First-principles data

r2SCAN ΔSCF on r2SCAN+rVV10 geometries predicts that a C atom (bonded to 3 H and C) of intact adsorbed EtSH on AlN(0001), with three F for every four top Al atoms (coverage 1.00 per nm²) (remark: not checked against measurements; the slab has an unscreened polarization field; a bond of the surface opens) has a C 1s XPS chemical shift from C bound to 3 H and one C in gas-phase CH3CH2SH of 0.53 eV, an initial-state part of the C 1s shift (relative to C bonded to 3 H and C in gaseous EtSH) of 2.13 eV and a final-state (screening) part of the C 1s shift (relative to C bonded to 3 H and C in gaseous EtSH) of -1.60 eV. r2SCAN ΔSCF on r2SCAN+rVV10 geometries gives a C atom (bonded to 3 H and C; one of 8 alike) of intact adsorbed Hf(NEt2)4 on bare Mo(110) (coverage 0.65 per nm²) (remark: not checked against measurements) a core-level C 1s binding-energy shift (relative to C bonded to 3 H and C in gaseous Hf(NEt2)4, after adding the adsorbate-free surface's work function) of -0.34 eV, an initial-state part of the C 1s shift (relative to C bonded to 3 H and C in gaseous Hf(NEt2)4, after adding the adsorbate-free surface's work function) of 1.87 eV and a final-state (screening) part of the C 1s shift (relative to C bonded to 3 H and C in gaseous Hf(NEt2)4, after adding the adsorbate-free surface's work function) of -2.21 eV. r2SCAN ΔSCF on r2SCAN+rVV10 geometries predicts that a C atom (bonded to 2 H, C and Al, and to Hf of the surface) of intact adsorbed AlEt3 on F-terminated amorphous HfO₂ (6.7 F nm⁻²) (coverage 0.84 per nm²) (remark: not checked against measurements; one small patch, and a learned potential made the glass; the surface is metastable, as it has a lower form) has a C 1s BE shift from C bound to 2 H, C and Al in gas-phase TEAl of -0.18 eV, an initial-state effect on the C 1s BE shift, referenced to C with 2 H, C and Al neighbours in gas-phase triethylaluminium of 1.18 eV and a ΔE_FS, final-state C 1s shift relative to C with 2 H, C and Al neighbours in free triethylaluminium of -1.36 eV. PBEsol ΔSCF on r2SCAN+rVV10 geometries gives a C atom (in C9H24N3Zr; bonded to 2 H, N and C; one of 3 alike) of the adsorbed product of the step O-H* + Zr(NEtMe)4 → O-Zr(NEtMe)3* + HNEtMe on amorphous Ta2O5 with 4.7 OH per nm² (coverage 0.79 per nm²) (remark: not checked against measurements; one small patch, and a learned potential made the glass; the surface is metastable, as it has a lower form; the product may have lower forms) a ΔE_B(C 1s) relative to gas-phase tetrakis(ethylmethylamino)zirconium (C bonded to 2 H, N and C) of -0.75 eV. r2SCAN ΔSCF on r2SCAN+rVV10 geometries predicts that a C atom (bonded to H, 2 C and Ru; C-C 1.44 to 1.51 Å, C-Ru 2.15 Å; one of 2 alike) of intact adsorbed (benzene)(1,3-cyclohexadiene)ruthenium on clean (110) surface of tungsten (coverage 0.88 per nm²) (remark: not checked against measurements; partly dissociated, with a bond stretched by over 18%) has a core-level C 1s binding-energy shift (relative to C bonded to H, 2 C and Ru in gaseous Ru(C6H6)(chd), a weighted mean over 7 such atoms, after adding the adsorbate-free surface's work function) of -1.00 eV, an initial-state part of the C 1s shift (relative to C bonded to H, 2 C and Ru in gaseous Ru(C6H6)(chd), a weighted mean over 7 such atoms, after adding the adsorbate-free surface's work function) of 1.16 eV and a final-state (screening) part of the C 1s shift (relative to C bonded to H, 2 C and Ru in gaseous Ru(C6H6)(chd), a weighted mean over 7 such atoms, after adding the adsorbate-free surface's work function) of -2.16 eV. r2SCAN ΔSCF on r2SCAN+rVV10 geometries predicts that a C atom (bonded to 3 H and Al, and to Rh of the surface) of intact adsorbed AlMe2(OiPr) on bare Rh(111) (coverage 1.01 per nm²) (remark: not checked against measurements; partly dissociated, with a bond stretched by over 18%; at best metastable, as a reacted form is lower) has a core-level C 1s binding-energy shift (relative to C bonded to 3 H and Al in gaseous AlMe2(OiPr), 1.95 Å from its heavy neighbour, after adding the adsorbate-free surface's work function) of -0.86 eV, an initial-state part of the C 1s shift (relative to C bonded to 3 H and Al in gaseous AlMe2(OiPr), 1.95 Å from its heavy neighbour, after adding the adsorbate-free surface's work function) of 2.22 eV and a final-state (screening) part of the C 1s shift (relative to C bonded to 3 H and Al in gaseous AlMe2(OiPr), 1.95 Å from its heavy neighbour, after adding the adsorbate-free surface's work function) of -3.08 eV. r2SCAN ΔSCF on r2SCAN+rVV10 geometries predicts that a C atom (bonded to H, 2 C and Zr; one of 5 alike) of intact adsorbed ZrCp(NMe2)3 on dried amorphous SiO2, with strained, exposed Si and 1.4 free OH per nm² (coverage 0.69 per nm²) (remark: not checked against measurements; one small patch, and a learned potential made the glass; the surface is metastable, as it has a lower form; partly dissociated, with a bond stretched by over 18%; at best metastable, as a reacted form is lower) has a C 1s XPS binding-energy shift vs. the C with H, 2 C and Zr neighbors in gas-phase CpZr(NMe2)3 of 1.34 eV, an initial-state part of the C 1s shift (relative to C bonded to H, 2 C and Zr in gaseous ZrCp(NMe2)3) of 1.91 eV and a final-state (screening) part of the C 1s shift (relative to C bonded to H, 2 C and Zr in gaseous ZrCp(NMe2)3) of -0.57 eV. PBEsol ΔSCF on r2SCAN+rVV10 geometries gives a C atom (in C10H31N5Ta, which has no bond to the surface; bonded to 3 H and N; one of 10 alike) of reacted Ta(NMe2)5 (turned into C10H31N5Ta (with H from the slab, with no bond to the surface)) on β-Si3N4(0001) with 6.0 OH and 6.0 NH per nm² (coverage 0.67 per nm²) (remark: not checked against measurements; the surface is metastable, as it has a lower form; other products may be lower) a C 1s core-level shift vs. C bonded to 3 H and N in gas-phase Ta(NMe2)5 of 1.17 eV. HSE06 ΔSCF on r2SCAN+rVV10 geometries predicts that a C atom (in a molecule with no bond to the surface; bonded to H and 2 C; one of 5 alike) of intact adsorbed benzaldehyde on Si(100)-(2×1) slab with one OH at the same end of every dimer in a row and one H at the opposite end (coverage 0.85 per nm²) (remark: not checked against measurements; the surface is metastable, as it has a lower form; at best metastable, as a reacted form is lower; less sure, as electrons probably drifted into a level that the hole pulls down) has a core-level C 1s binding-energy shift (relative to C bonded to H and 2 C in gaseous benzaldehyde, a mean over 5 such atoms) of -0.72 eV. PBEsol ΔSCF on r2SCAN+rVV10 geometries gives a C atom (bonded to O and Cr; one of 3 alike) of intact adsorbed Cr(CO)6 on bare Ru(0001) (coverage 0.99 per nm²) (remark: not checked against measurements; at best metastable, as a reacted form is lower) a C 1s CLS with the bare substrate's work function added, vs. gaseous Cr(CO)₆ (C site bonded to O and Cr) of -2.26 eV. r2SCAN ΔSCF on r2SCAN+rVV10 geometries gives a C atom (bonded to 3 H and C) of intact adsorbed EtNH2 on amorphous Al2O3 with 7.2 OH per nm² (coverage 0.90 per nm²) (remark: not checked against measurements; one small patch, and a learned potential made the glass; the surface is metastable, as it has a lower form) a core-level C 1s binding-energy shift (relative to C bonded to 3 H and C in gaseous EtNH2) of 0.45 eV, an initial-state part of the C 1s shift (relative to C bonded to 3 H and C in gaseous EtNH2) of 1.22 eV and a final-state (screening) part of the C 1s shift (relative to C bonded to 3 H and C in gaseous EtNH2) of -0.77 eV. PBEsol ΔSCF on r2SCAN+rVV10 geometries gives a C atom (in C8H24N4Ta; bonded to 3 H and N; C-N 1.45 Å; one of 2 alike) of the adsorbed product of the step Ta(NMe2)5 → Ta(NMe2)4* + NMe2* on clean (101)-oriented anatase-type TiO₂ surface (coverage 0.86 per nm²) (remark: not checked against measurements; the product may have lower forms) a C 1s core-level shift vs. C bonded to 3 H and N in gas-phase Ta(NMe2)5 of 0.83 eV.